Calculated properties

crystal; symmetry; system; theory; calculated band gap [eV]
ScTiCu4SiAl; P4/mmm, no. 123; -; PBEsol+DMFT; 0.00
GaAl5PAs5; P3m1, no. 156; biaxial ε∥ = +2.4%, (0001) plane; HSE06; 1.79
CdMg4S2Te3; Cm; -; DD-PBE0; 2.82
NiCoS2; P-4m2; +1.5% uniaxial strain along [100]; mBEEF; 0.00